DFT results

With PBEsol + SOC + Landauer transport, we obtain for Si at the Σ13 (431)[-111] symmetric tilt grain boundary in bcc W (substituting for W, 0.98 solute atoms per nm²) (remark: the same calculation in r2SCAN missed its lab check on pure metals' clean boundaries; the functionals differ widely on the added resistance; may not be converged) an added area-specific resistance vs. the undoped boundary of 0.060 fΩ m², an area-specific resistance of 1.61 fΩ m², a mean electron reflection probability of 55.2 % and a specific Landauer conductance (per unit area) of 0.3439 ×10¹⁵ S/m².

With r²SCAN, we obtain for a Zn atom (bonded to 4 O; 3.89 Å from the defect) at an O vacancy holding two H (charge 0; as two H on metals; the missing O was bonded to 1 Ga and 3 Zn; nearest metals Ga at 1.6 Å, Zn at 2.1 Å, Zn at 2.2 Å, Zn at 3.0 Å and Zn at 3.5 Å) in amorphous GaZnO_x (Ga/Zn = 1/5) (remark: not checked against measurements; a learned potential made the glass; includes a lasting rearrangement of the glass; with the core hole its sign may differ) a Zn 1s binding energy shift in the initial-state approximation, relative to the Zn mean in the pristine film of -0.24 eV and an initial-state Zn 1s core-level binding energy shift relative to the same atom in the defect-free structure of 0.07 eV.

With PBE0-D3(BJ) on r²SCAN+rVV10 geometries, we obtain for one H2O molecule in amorphous MgAl2O4 (at one cell's lowest site, centred 2.18 Å from the nearest atom of the undisturbed glass, closest contact H to O 1.65 Å) (remark: not checked against measurements; a learned potential made the glass; bonds of the glass change; for the intact gas, which may also react with the glass) a solution energy (relative to the free gas, negative if bound) of -0.61 eV.

Calculations on the loss of one H atom from adsorbed CH3CH2OH to the Ru(0001) surface, leaving CH2CH2OH* and H*, at a PF3 precoverage of 2.9 per nm² (periodic surface cell of 1.02 square nanometres) with rev-vdW-DF2 yield a d_TS(C-H), breaking bond of 1.53 Å, a ν‡ (magnitude of the imaginary frequency, fixed slab) of 960 cm⁻¹, a Q_ads^TS (Bader, net) of -0.04 e and a zero-point vibrational energy correction to the forward reaction barrier of -0.15 eV.

With DD-RSH-CAM, we obtain for a Sn dopant on a Mg site in Cd1 Mg3 Te4 (space group P-43m, No. 215) (atomically ordered alloy) a maximum stable charge state, q_max of 2 e.

With rev-vdW-DF2, we obtain for the hexagonal MoSi2(10-11) surface (Si-terminated) containing one Rh-on-Mo point defect at a depth of 1.2 Å a perpendicular height of rhodium measured from the outermost atoms of the clean surface of -1.34 Å, an off-centre displacement of the rhodium atom of 0.15 Å, a r(Rh–nearest Si) of 2.43 Å, a Bader charge of the rhodium atom of -0.84 e and a maximum atomic displacement d_max in the host of 0.12 Å.

With r²SCAN+rVV10, we obtain for a C atom (bonded to 3 H and N; one of 10 alike) of intact adsorbed Ta(NMe2)5 on 2×1-reconstructed Si(100) slab with both atoms of every dimer singly F-terminated (at a coverage of 0.85/nm²) (remark: at best metastable, as a reacted form is lower) a length of the shortest carbon–hydrogen bond of 1.09 Å, a longest C–H bond length of 1.10 Å, a d(C–N) of 1.44 Å and a height z (z = 0 at the top heavy atom of the adsorbate-free surface) of 1.2 Å.

Calculations on the recoil ejection of Cl from the surface of chlorinated α-Al2O3(0001), with 5.1 terminal Cl and 5.1 bridging OH per nm² (Cl knocked outward at 0° to the surface normal, no atom higher, 1 Cl-Al bond to the substrate, 1.37 nm² supercell at 0 K) with RPBE on r²SCAN geometries (remark: not checked against measurements) yield an E_removal (neutral Cl to infinite separation, unrelaxed) of 5.07 eV.

Calculations on Au3 Hf1 (space group Pmmn, No. 59) (in the setting with a < b) with r²SCAN (remark: not checked against measurements) yield a λ of 0.387, an a-axis transport EPC constant of 0.390, a b-axis transport EPC constant of 0.433, a transport electron-phonon coupling constant λ_tr along c of 0.414 and a logarithmically averaged phonon energy ħω_log of 9.09 meV.

Calculations on an ordered monolayer of the thiol C6H5F9S (R-SH → RS* + ½ H2, R = 1H,1H,2H,2H-perfluorohexyl) on bare Au(111) substrate (3.43 molecules per square nanometre, with 1 in the computational cell) with optB88-vdW on rev-vdW-DF2 geometries (remark: not checked against measurements; noisy by about 0.05 eV; without the herringbone reconstruction) yield a substrate workfunction (WF) before SAM deposition of 5.49 eV.

With r²SCAN, we obtain for an O atom (bonded to 3 In and 1 Zn; 3.21 Å from the defect) at an O vacancy (charge 0; the missing O was bonded to 1 In, 1 Ga and 1 Zn; nearest metals Ga at 1.6 Å, Zn at 1.6 Å, In at 1.9 Å, Ga at 3.5 Å and Ga at 3.6 Å) in a-InGaZnO4 (cooling rate 3 K/ps) (remark: such values missed their lab check; a learned potential made the glass) an oxygen-17 quadrupolar coupling C_Q of 2.71 MHz and a quadrupole asymmetry parameter η of 0.73.

With HSE06, we obtain for a pair made of a B dopant on a Ga site and a F dopant on a N site in wurtzite GaN (space group P63mc, No. 186) (charge +1, spin 1/2, about C1 symmetry, nucleus: N with 4 Ga at 1.94 to 1.96 Å, 1.96 Å from the atom with the most spin) (remark: this charge is never the stable one) an isotropic hyperfine parameter A_iso of ¹⁴N of 23.5 MHz, an axial part b of the ¹⁴N hyperfine interaction (A∥ = a_iso + 2b) of 2.17 MHz, a C_Q(¹⁴N) of 0.27 MHz, a η of 0.06, a site spin magnetisation (Voronoi-cell integration) of 0.050 electrons and a local s-channel spin population (PAW-sphere projection) of 0.008 electrons.